formula & symmetry & case & functional & result & measured \\
\hline
ordered RuGe$_{0.25}$Si$_{0.75}$ & No. 146 & +3.6% biaxial strain in the (11-20) plane, other dimensions held & PET-MAD-S 1.6+D3(BJ) (machine-learned potential) & strain energy per atom 38.53 meV/atom; average in-plane normal stress (+ tensile, − compressive) 12.32 GPa & - \\
GaScYN$_3$ & No. 44 & on the lattice of YScInN3 & PBEsol & computed bandgap energy 1.1 eV & - \\
K2TaSbO6 & P4/mmm & - & MACE-MPA-0 (machine-learned potential) & C$_{44}$ 94.15 GPa; Voigt-Reuss-Hill Poisson ratio ν$_{VRH}$ 0.216; longitudinal sound velocity v$_l$ (polycrystalline) 7.066 km/s; v$_t$ (polycrystal) 4.253 km/s; elastic Debye temperature θ$_D$ 594.7 K & - \\
ordered AlP$_{0.5}$As$_{0.5}$ & No. 115 & +1.5% shear strain between [100] and [001] & GFN1-xTB (tight binding) & strain energy per atom 0.656 meV/atom; shearing stress 0.649 GPa & - \\
Sn3V2O8 & - & sheet & revPBE & hole effective mass m$_h$* harmonically averaged over directions 1.540 m0 & - \\
PtTiSi & No. 216 & - & PBE & cell volume per atom 17 Å3/atom & - \\
ordered Si$_{0.5}$Ge$_{0.5}$ & No. 12 & +1.5% biaxial strain in the (100) plane & PBEsol & electron band mass 0.28 m0 & - \\
2H-MnBaO$_3$ & No. 194 & +1.5% biaxial strain in the (0001) plane, other dimensions held & PBEsol & mean distance to the closest neighbouring atom 2.105 Å; smallest first-neighbour distance of manganese 1.911 Å; longest Mn bond length in the first coordination shell 1.911 Å & - \\
forsterite (Mg$_2$SiO$_4$) & - & -4.5% uniaxial strain along [100], other dimensions held & PBEsol & computed min. direct gap 4.873 eV & unstrained Mg2SiO4 (forsterite, Pnma): band gap = 8.8 eV \\
BaTiF6 & R-3 & on the lattice of BaSnF6 & PBE & mean distance to the closest neighbouring atom 1.987 Å; mean distance d$_{avg}$ of the 6 nearest atoms from the Ti site 1.895 Å & - \\
PdTeSe & C2/m & -1.5% uniaxial strain along [010] & PBE & cell volume per atom 23 Å3/atom & - \\
InScYN$_3$ & No. 107 & +4.5% biaxial strain in the (110) plane & PBE & computed min. direct gap 0.427 eV & - \\
half-Heusler CoTiAs & - & at 2.5 GPa & GW (G₀W₀@PBE) & computed min. direct gap 2.209 eV & - \\
SnTiPb$_2$O$_6$ & No. 123 & at 10 GPa & PBE & computed min. direct gap 1.836 eV & - \\
YScLi$_2$S$_4$ & No. 12 & - & HSE06 & computed bandgap energy 2.7 eV & - \\
WMoIrAg & Pmm2 & - & PBEsol & density of states within about 0.2 eV of the Fermi energy 0.685 states/eV per atom; mean Fermi velocity ⟨v$_F$⟩ 3.923 10⁵ m/s; free-carrier plasma energy averaged over all directions 4.751 eV; mean ρ$_0$ × λ over crystal directions 9.820 10⁻¹⁶ Ω m² & - \\
ordered Zn$_2$Ge$_{0.5}$Si$_{0.5}$O$_4$ & No. 82 & - & PBEsol+D3 & hole effective mass m$_h$* harmonically averaged over directions 3.266 m0 & - \\
Sn$_4$MnLa$_2$ & No. 65 & - & PBE & net spin moment 0.6 Bohr magnetons per atom & - \\
Pb$_2$RbI$_5$ & No. 140 & at 6 GPa & PBEsol & cell volume per atom 31 Å3/atom & - \\
Ni2InSn & Fm-3m & -2% biaxial strain in the (001) plane & vdW-DF-cx & cell volume per atom 15 Å3/atom & - \\
SiSbAsO$_7$ & No. 173 & +1.6% biaxial strain in the (11-20) plane & PBE & cell volume per atom 15 Å3/atom & - \\
ordered CdS$_{0.5}$Se$_{0.5}$ & No. 166 & - & CHGNet 0.3.0 (machine-learned potential) & cell volume per atom 22 Å3/atom & - \\
AgI & No. 216 & -1.5% biaxial strain in the (001) plane & HSE06 & computed min. direct gap 2.485 eV & unstrained AgI (zincblende, F-43m): band gap = 2.8 eV \\
NbZrHfN$_3$ & No. 11 & - & PBE & density of states within about 0.4 eV of the Fermi energy 0.338 states/eV per atom & - \\